Relaxed structures from a DFT study of the aqueous cleavage of the Ga-O bond of Ga(OH)2(H2O)-OSn(OH)3 (a cluster model of an oxide of In, Ga, Zn or Sn, such as IGZO or ITO) by HF; 3 further explicit waters

They can include metastable forms and fragments. Learned potentials proposed many of the starting structures.

An intermediate (1 F, 1 Ga, 14 H, 10 O and 1 Sn atoms, singlet), relaxed in B3LYP-D4 in a continuum of water:
27
pbc="F F F"
O -1.292 -0.039 -1.435
Sn 0.089 -1.646 -0.653
O -0.699 -2.875 -2.064
O 1.436 -2.987 0.07
O 0.637 -0.226 0.912
Ga -0.403 1.23 1.599
O 1.813 1.951 -1.398
O -1.786 -0.126 2.231
O -1.605 1.848 0.318
F -0.21 1.833 3.307
O -1.422 -2.11 0.673
O 1.035 2.57 1.005
O 1.407 -0.644 -1.87
H -2.158 -0.409 -1.674
H -0.285 -2.714 -2.925
H 1.877 -2.643 0.862
H 1.814 2.626 1.582
H -1.723 -0.972 1.646
H 1.37 2.357 0.069
H -1.477 0.735 -0.799
H 2.267 -1.093 -1.852
H -1.318 2.687 -0.072
H -2.222 -2.404 0.209
H -1.648 -0.41 3.148
H 1.301 2.431 -2.066
H 1.647 0.979 -1.58
H 1.554 0.051 0.756

The products' complex (1 F, 1 Ga, 14 H, 10 O and 1 Sn atoms, singlet), relaxed in B3LYP-D4 in a continuum of water:
27
pbc="F F F"
O -0.476 -1.871 -0.048
Sn 1.654 -1.415 0.316
O 1.946 -3.272 -0.479
O 1.415 -2.026 2.247
O 3.594 -0.802 0.448
Ga -1.715 1.553 -0.869
O 1.459 -0.453 -1.488
O -0.133 2.299 -0.225
O -2.281 -0.078 -0.176
F -2.763 2.429 -2.083
O -2.894 2.577 0.618
O -0.665 0.642 -2.334
O 0.979 0.491 1.231
H -1.19 -1.126 -0.06
H 2.88 -3.519 -0.403
H 1.576 -2.981 2.3
H 2.2 0.156 -1.632
H -0.297 3.061 0.35
H -2.803 0.009 0.635
H -0.81 -2.565 0.543
H 0.39 0.37 1.994
H -1.164 -0.025 -2.833
H -2.522 2.55 1.516
H -3.049 3.518 0.429
H 0.193 0.178 -1.991
H 0.554 1.214 0.641
H 3.921 -0.914 1.354

The products' complex (1 F, 1 Ga, 14 H, 10 O and 1 Sn atoms, singlet), relaxed in B3LYP-D4 in a continuum of water:
27
pbc="F F F"
O -1.186 1.183 -0.324
Sn -1.227 -0.816 -1.229
O -3.24 -0.687 -1.146
O -1.125 -2.753 -1.804
O 0.922 -0.757 -1.028
Ga 1.252 0.593 2.199
O 2.037 1.592 -1.493
O 2.026 -0.844 1.322
O -0.362 -0.126 2.78
F 2.261 1.222 3.577
O -1.25 -1.528 0.845
O 0.931 1.957 0.96
O -1.042 0.157 -2.991
H -1.961 1.365 0.234
H -3.584 -1.157 -0.371
H -0.21 -3.001 -2.009
H 1.326 0.108 -1.346
H 1.328 -0.89 -0.103
H -0.92 -0.935 1.624
H -0.367 1.513 0.186
H -0.882 -0.479 -3.705
H -0.997 0.548 3.066
H -0.822 -2.395 0.949
H 2.981 -0.738 1.192
H 1.565 2.143 -2.136
H 1.71 1.888 -0.606
H 0.836 2.836 1.358

The reactants' complex (1 F, 1 Ga, 14 H, 10 O and 1 Sn atoms, singlet), relaxed in B3LYP-D4 in a continuum of water:
27
pbc="F F F"
O -1.12 -1.789 1.233
Sn 0.792 -1.071 1.156
O 2.613 0.119 0.676
O 0.771 -1.338 -1.038
O -0.101 0.833 0.762
Ga -1.378 1.196 -0.647
O -2.347 2.751 -0.672
O -2.759 0.101 0.496
O 1.039 -0.645 3.106
F 2.266 0.651 -1.731
O 1.879 -2.756 1.33
O -1.382 -0.193 -1.901
O 0.189 2.127 -1.629
H -1.218 -2.633 0.764
H 3.441 -0.367 0.83
H 1.414 -0.688 -1.449
H -3.229 2.623 -0.293
H -3.068 0.575 1.285
H 0.628 0.205 3.332
H -0.026 2.448 -2.519
H -2.237 -0.7 0.833
H 1.967 -3.201 0.473
H -0.122 -1.034 -1.427
H -2.179 -0.738 -1.823
H 0.539 1.555 0.871
H 2.606 0.41 -0.306
H 1.025 1.561 -1.713
